Calculated properties

ZrCp(NMe2)3 adsorbed on bare NiSi(010), in the setting Pnma, whose b is the shortest axis, coverage 0.44 per nm², intact / r²SCAN+rVV10 (remark: partly dissociated, with a bond stretched by over 18%; the thin slab distorts; the surface is metastable, as it has a lower form) / minimum Zr-Si distance between adsorbate Zr and surface Si 3.05 Å / largest-magnitude change in Zr-N bond length on adsorption (signed) 0.545 Å / largest-magnitude change in Zr-C bond length on adsorption (signed) 0.055 Å / largest-magnitude change in C-N bond length on adsorption (signed) 0.047 Å